Calculated properties

## CrCu4 in I4/m
WC results
electronic DOS in a window of about ±0.2 eV centered on the Fermi energy: 0.564 states/eV per atom
DOS spin polarization near E_F: 34.72 %
largest on-site spin moment: 2.951 Bohr magnetons